crystal; system; method; remark; energy relative to AcB CbA stacking [meV per unit cell]
bilayer of HfSSe (S-Hf-Se from the bottom) on HfSSe (Se-Hf-S from the bottom) in AcB AcB stacking; atomic planes listed from the bottom, A/B/C for anions and a/b/c for cations; HSE06-D3(BJ) on r²SCAN+rVV10 geometries; "not checked against measurements; sensitive to the layer spacing, which this method didn't relax"; -30.08